Computed values

An In atom (bonded to 6 O at 2.13 to 2.22 Å) in amorphous ternary oxide containing indium and gallium in a mole ratio of 3 to 1 (defect-free quenched configuration #4) was studied in DFT-r2SCAN (remark: such values missed their lab check, which had only other elements; a learned potential made the glass), where its ¹¹⁵In nuclear quadrupole coupling constant (C_Q) equals 72 MHz and its asymmetry parameter of the nuclear quadrupole interaction equals 0.67.
Within DFT-HSE06, a complex of the F interstitial and the H interstitial (F<sub>i</sub>–H<sub>i</sub>) in IGZO [P2/m, no. 10] (Ga and Zn ordered in rows, charge +1, spin 1/2, about C1 symmetry, nucleus: F with 2 Zn at 1.96 to 1.99 Å, 1 Ga at 2.02 Å and 1 H at 2.08 Å, part of the defect, 4.31 Å from the atom with the most spin) (remark: a lower, rearranged state exists) is found to have an atomic spin population (Voronoi partitioning) of 0.012 electrons and a p contribution to the site's PAW-sphere spin magnetisation of 0.012 electrons.
Within DFT-HSE06, the F interstitial (F<sub>i</sub>) in h-boron nitride is found to have a F–B nearest-neighbour bond length for charge 0 of 1.47 Å and a F–B nearest-neighbour bond length for charge -1 of 1.44 Å.
Si on Al's site at the prismatic stacking fault on (11-20) in AlN [P63mc] (with a shift of 1/2[1-101], charge +1) was studied in DFT-r2SCAN (remark: not checked against measurements), where its E<sub>seg</sub> at the site nearest the fault plane, negative for binding equals 0.093 eV and its segregation energy at the lowest-energy site near the fault (negative = bound) equals -0.173 eV.